{"formula": "the aqueous oxidation of the Si-Si bond of Si(OH)3-Si(SiH3)2GeH3 (a cluster model of SiGe) by HO2⁻", "case": "3 further explicit waters, etchant at 1 mol/L, multistep oxidation", "xc": "ωB97M-V/SMD//B3LYP-D4", "remark": "this method missed its lab check; the change with temperature is unreliable", "Gibbs energy of activation at 80 °C taken as the largest increase from the reactants or any preceding minimum [kJ/mol]": 40.3, "base-10 logarithm of the per-bond Eyring rate in s⁻¹ at 80 °C and an etchant concentration of 1 mol L⁻¹": 6.9}
{"formula": "the aqueous cleavage of the Si-Ge bond of Si(OH)-Ge at a corner of a ten-atom cage cut from silicon and capped with H, as on a (111) face, with Si elsewhere (a cluster model of SiGe) by water", "case": "3 further explicit waters, in pure water, direct path with no adduct", "xc": "ωB97M-V/SMD//B3LYP-D4", "remark": "this method missed its lab check; the change with temperature is unreliable; ωB97M-V's barriers for Ge and SiGe are far above those from measured etch rates", "Gibbs energy of activation at 80 °C taken as the largest increase from the reactants or any preceding minimum [kJ/mol]": 84.5, "log10 of the per-bond transition state theory rate in s⁻¹ at 80 °C in pure H2O": 0.4, "Gibbs energy of activation at 160 °C taken as the largest increase from the reactants or any preceding minimum [kJ/mol]": 98.4, "log10 of the per-bond transition state theory rate in s⁻¹ at 160 °C in pure H2O": 1.1}
{"formula": "the aqueous cleavage of the Zr-O bond of Zr(OH)3-OZr(OH)3 (a cluster model of ZrO2) by acid hydrolysis with H3O⁺", "case": "no further explicit waters, etchant at 1 mol/L, hydrolysis", "xc": "ωB97M-V/SMD//B3LYP-D4", "remark": "this method missed its lab check; the change with temperature is unreliable; the metal has fewer neighbors than in many solids, so may react far more easily than its film; the metal may hold too few waters; with so few waters the barrier may be far off; ωB97M-V's barriers on metals are below measured ones; forms with a further bridge, which can be much lower, were left out", "Gibbs energy of activation at 80 °C taken as the largest increase from the reactants or any preceding minimum [kJ/mol]": 61.7, "base-10 logarithm of the per-bond Eyring rate in s⁻¹ at 80 °C and an etchant concentration of 1 mol L⁻¹": 3.7, "Gibbs energy of activation at 160 °C taken as the largest increase from the reactants or any preceding minimum [kJ/mol]": 62.7, "base-10 logarithm of the per-bond Eyring rate in s⁻¹ at 160 °C and an etchant concentration of 1 mol L⁻¹": 5.4}
{"formula": "the aqueous cleavage of the Ti-O bond of Ti(OSiH3)2(OH)-OSiH3 (a cluster model of a silicate of Ti) by water", "case": "3 further explicit waters, in pure water, hydrolysis", "xc": "ωB97M-V/SMD//B3LYP-D4", "remark": "this method missed its lab check; the change with temperature is unreliable; the metal has fewer neighbors than in many solids, so may react far more easily than its film; the metal may hold too few waters; ωB97M-V's barriers on metals are below measured ones; forms with a further bridge, which can be much lower, were left out", "Gibbs energy of activation at 80 °C taken as the largest increase from the reactants or any preceding minimum [kJ/mol]": 61.4, "log10 of the per-bond transition state theory rate in s⁻¹ at 80 °C in pure H2O": 3.8, "Gibbs energy of activation at 160 °C taken as the largest increase from the reactants or any preceding minimum [kJ/mol]": 77.6, "log10 of the per-bond transition state theory rate in s⁻¹ at 160 °C in pure H2O": 3.6}
{"formula": "aqueous cleavage of the Si-Si bond of Si(OH)2-Si on an edge of a ten-atom silicon cage capped with H, as on a (100) face (a cluster model of silicon), by water (helped by H3PO4)", "case": "associative attack at 1 molar etchant, with 3 more water molecules included explicitly", "xc": "ωB97M-V/SMD//B3LYP-D4", "remark": "this method missed its lab check; the change with temperature is unreliable", "Gibbs energy of activation at 80 °C taken as the largest increase from the reactants or any preceding minimum [kJ/mol]": 98.9, "base-10 logarithm of the per-bond Eyring rate in s⁻¹ at 80 °C and an etchant concentration of 1 mol L⁻¹": -1.8, "Gibbs energy of activation at 160 °C taken as the largest increase from the reactants or any preceding minimum [kJ/mol]": 117.7, "base-10 logarithm of the per-bond Eyring rate in s⁻¹ at 160 °C and an etchant concentration of 1 mol L⁻¹": -1.2}
{"formula": "aqueous reaction of the F⁻ ion with B(OH)2-OSi(OH)3 (a cluster representing borosilicate glass) that breaks the B-O bond", "case": "associative attack at 1 molar etchant, with 4 more water molecules included explicitly", "xc": "ωB97M-V/SMD//B3LYP-D4", "remark": "this method missed its lab check; the change with temperature is unreliable", "Gibbs energy of activation at 80 °C taken as the largest increase from the reactants or any preceding minimum [kJ/mol]": 63.8, "base-10 logarithm of the per-bond Eyring rate in s⁻¹ at 80 °C and an etchant concentration of 1 mol L⁻¹": 3.4}
{"formula": "cleavage of the Zr–O bond of the zirconium silicate cluster model Zr(OSiH3)2(OH)-OSiH3 by OH⁻ in water", "case": "3 additional explicit water molecules, 1 M etchant, hydrolysis", "xc": "ωB97M-V/SMD//B3LYP-D4", "remark": "this method missed its lab check; the change with temperature is unreliable; the vibrations don't confirm a saddle; the metal has fewer neighbors than in many solids, so may react far more easily than its film; the metal may hold too few waters; ωB97M-V's barriers on metals are below measured ones; forms with a further bridge, which can be much lower, were left out", "Gibbs energy of activation at 80 °C taken as the largest increase from the reactants or any preceding minimum [kJ/mol]": 54.4, "base-10 logarithm of the per-bond Eyring rate in s⁻¹ at 80 °C and an etchant concentration of 1 mol L⁻¹": 4.8}
{"formula": "cleavage of the Si-O bond of Si(CH3)2-O by HF2⁻ in aqueous solution, ring Si(CH3)2O(SiH2O)3 (cluster model of a low-k organosilicate)", "case": "associative attack at 1 molar etchant, with 3 more water molecules included explicitly", "xc": "ωB97M-V/SMD//B3LYP-D4", "remark": "this method missed its lab check; the change with temperature is unreliable", "Gibbs energy of activation at 80 °C taken as the largest increase from the reactants or any preceding minimum [kJ/mol]": 82.2, "base-10 logarithm of the per-bond Eyring rate in s⁻¹ at 80 °C and an etchant concentration of 1 mol L⁻¹": 0.7}
{"formula": "the aqueous cleavage of the Ti-O bond of Ti(OH)3-OTi(OH)3 (a cluster model of TiO2) by H3PO4", "case": "1 further explicit water, etchant at 1 mol/L, a path on which the metal first binds the new group", "xc": "ωB97M-V/SMD//B3LYP-D4", "remark": "this method missed its lab check; the change with temperature is unreliable; rough, as its top isn't a saddle; B3LYP-D4 and ωB97M-V disagree, so the saddle may be misplaced; the metal has fewer neighbors than in many solids, so may react far more easily than its film; the metal may hold too few waters; ωB97M-V's barriers on metals are below measured ones; forms with a further bridge, which can be much lower, were left out", "Gibbs energy of activation at 80 °C taken as the largest increase from the reactants or any preceding minimum [kJ/mol]": 49.1, "base-10 logarithm of the per-bond Eyring rate in s⁻¹ at 80 °C and an etchant concentration of 1 mol L⁻¹": 5.6, "Gibbs energy of activation at 160 °C taken as the largest increase from the reactants or any preceding minimum [kJ/mol]": 51.1, "base-10 logarithm of the per-bond Eyring rate in s⁻¹ at 160 °C and an etchant concentration of 1 mol L⁻¹": 6.8}
{"formula": "neutral Hf–O bond hydrolysis in Hf(OH)F2–OHf(OH)3 (HfO2 cluster model) in water", "case": "hydrolysis in pure H₂O, 3 explicit waters in addition to the reactants", "xc": "ωB97M-V/SMD//B3LYP-D4", "remark": "this method missed its lab check; the change with temperature is unreliable; the metal has fewer neighbors than in many solids, so may react far more easily than its film; the metal may hold too few waters; ωB97M-V's barriers on metals are below measured ones; forms with a further bridge, which can be much lower, were left out", "Gibbs energy of activation at 80 °C taken as the largest increase from the reactants or any preceding minimum [kJ/mol]": 63.8, "log10 of the per-bond transition state theory rate in s⁻¹ at 80 °C in pure H2O": 3.4, "Gibbs energy of activation at 160 °C taken as the largest increase from the reactants or any preceding minimum [kJ/mol]": 65.4, "log10 of the per-bond transition state theory rate in s⁻¹ at 160 °C in pure H2O": 5.1}
{"formula": "the aqueous cleavage of the Si-C bond of Si(OH)2-CH2 in the ring Si(OH)2CH2(SiH2CH2) (a cluster model of SiC or SiCO) by F⁻", "case": "3 further explicit waters, etchant at 1 mol/L, associative path", "xc": "ωB97M-V/SMD//B3LYP-D4", "remark": "this method missed its lab check; the change with temperature is unreliable", "Gibbs energy of activation at 80 °C taken as the largest increase from the reactants or any preceding minimum [kJ/mol]": 79.8, "base-10 logarithm of the per-bond Eyring rate in s⁻¹ at 80 °C and an etchant concentration of 1 mol L⁻¹": 1.1}
{"formula": "oxidation of the Si-Si bond of Si(OH)-Si by H2O2 with NH3 in water, at a corner of a ten-atom silicon cage capped with H as on a (111) face (cluster model)", "case": "3 extra waters included explicitly, relative to the preassociated etchant at 1 M, multistep oxidation path", "xc": "ωB97M-V/SMD//B3LYP-D4", "remark": "this method missed its lab check; the change with temperature is unreliable; rough, as its top isn't a saddle", "Gibbs energy of activation at 80 °C taken as the largest increase from the reactants or any preceding minimum [kJ/mol]": 70.0, "per-bond log10 TST rate (rate in s⁻¹) for 1 M preassociated etchant at T = 80 °C": 2.5}